* bare RuAl(110), surface Ru atom (bonded to 6 Al and 4 Ru, and to Cl of the adsorbate; 0.1 Å above the adsorbate-free surface's top heavy atom; one of 4 alike) beside reacted Cl2 (split into 2 × Cl (on Al and Ru)), coverage 1.00 per nm²: r2SCAN+rVV10 (remark: other products may be lower) smallest bond length d(Ru–Al) 2.52 angstrom, longest Ru-Al bond distance 2.72 angstrom, shortest Ru–Ru bond length 2.94 angstrom, maximum bond distance r_max(Ru–Ru) 3.04 angstrom, bond length between surface Ru and adsorbate Cl 2.46 angstrom